First-principles data

## InGaZnO4 (amorphous), O atom (bonded to 1 In, 1 Ga and 1 Zn; 3.41 Å from the defect) at interstitial H (charge -1; as a hydroxyl; nearest metals Zn at 2.3 Å, Zn at 2.5 Å, Zn at 2.6 Å, In at 2.7 Å and Ga at 3.3 Å)
HSE06 on r2SCAN geometries results
remark: such values missed their lab check; a learned potential made the glass; it may ionize in a larger cell; metals trap two of the electrons, and in HSE06 such forms are almost never as stable as charge +1
oxygen-17 quadrupolar coupling C_Q: 4.81 MHz